When NaCl-type ruthenium monohydride is calculated with LDA (VWN), the density of states within about 0.4 eV of the Fermi level is 0.603 states/eV per atom. We ran r2SCAN+SOC on a Zr atom occupying a Sc lattice site in LaPSc [No. 139] (Zr doping level: 25%) and found that its density of states within about 0.4 eV of the Fermi level is 1.097 states/eV per atom. When MoS2Se2Ti [No. 6] is calculated with HSE06, the density of states within about 0.4 eV of the Fermi level is 0.108 states/eV per atom. We ran PBEsol on a neutral Nb vacancy in NbW7 [R-3m] (32-atom cell) and found that its density of states within about 0.4 eV of the Fermi level is 0.488 states/eV per atom. When Ca substituting for Ti (6-fold site) in TiO [P-62m] (1 in 18) is calculated with HSE06, the density of states within about 0.4 eV of the Fermi level is 0.136 states/eV per atom. When a sheet of PdZrWSe6 is calculated with N12-SX, the density of states within about 0.4 eV of the Fermi level is 0.147 states/eV per atom. We ran vdW-DF-cx on YLuInSc3Pd6 [Imm2] and found that its density of states within about 0.4 eV of the Fermi level is 0.604 states/eV per atom. We ran r2SCAN on Hf2TiGa2 [P4/mbm] and found that its density of states within about 0.4 eV of the Fermi level is 0.574 states/eV per atom, its spin polarisation near the Fermi level is 3.09 % and its largest spin moment on one atom is 1.189 μB. When a P atom occupying a Se lattice site in cobalt(II) selenide [No. 164] (site fraction 1/18) is calculated with r2SCAN+rVV10, the density of states within about 0.4 eV of the Fermi level is 0.918 states/eV per atom. When Ga19Mn4Zn [No. 8] is calculated with HSE06, the density of states within about 0.4 eV of the Fermi level is 0.336 states/eV per atom, the spin polarisation near the Fermi level is -37.32 % and the largest spin moment on one atom is 3.275 μB. We ran vdW-DF-C09 on Bi substituting for In in AuIn2 [Fm-3m] (1 in 16) and found that its density of states within about 0.4 eV of the Fermi level is 0.339 states/eV per atom. When an As atom occupying a S lattice site (site 2 of 3) in HfS3SnTe [No. 156] (site fraction 1/12) is calculated with rVV10, the density of states within about 0.4 eV of the Fermi level is 0.354 states/eV per atom. When MgPd2Y3 [No. 123] is calculated with LDA, the density of states within about 0.4 eV of the Fermi level is 0.767 states/eV per atom. We ran LDA on a Bi atom occupying an Al lattice site (11-fold site) in Al3Cu2 [No. 164] (site fraction 1/18) and found that its density of states within about 0.4 eV of the Fermi level is 0.291 states/eV per atom. When Al6AuSr [No. 123] is calculated with r2SCAN+SOC, the density of states within about 0.4 eV of the Fermi level is 0.219 states/eV per atom. We ran r2SCAN on zinc [No. 166] and found that its density of states within about 0.4 eV of the Fermi level is 0.244 states/eV per atom.